Calculated properties

With optB88-vdW, we obtain for AlGa2P2As (#156) a mean electron effective mass of 0.09 m_e.